compound; space group; method; result
Ca5RhAu4; P4/mmm; DFT-r2SCAN; "interband contribution to ε_2 at 0.5 eV 43; interband contribution to ε_2 at 0.75 eV 19; interband contribution to ε_2 at 1 eV 15; interband contribution to ε_2 at 1.25 eV 17; interband contribution to ε_2 at 1.5 eV 12; interband contribution to ε_2 at 2 eV 6.4"
SrCaAgGa; Amm2; DFT-r2SCAN; "interband contribution to ε_2 at 0.5 eV 45; interband contribution to ε_2 at 0.75 eV 39; interband contribution to ε_2 at 1 eV 21; interband contribution to ε_2 at 1.25 eV 20; interband contribution to ε_2 at 1.5 eV 16; interband contribution to ε_2 at 2 eV 8.0"
TlIn3Br4; Cmmm; r2SCAN+rVV10 shifted to the HSE06 gap; "theoretical offset of the absorption onset above the band gap 0.06 eV; threshold energy for direct absorption of 10 per micrometer 2.83 eV; optical absorption coefficient for vertical transitions at a wavelength of 589 nm 3.6 per μm; maximum theoretical PV efficiency for a 0.5-micrometer-thick absorber (direct absorption only) 26.9 %"
SrMo6Te8; R-3; r2SCAN+rVV10; resistivity–mean free path product along the worst axis 121 ×10⁻¹⁶ Ω m²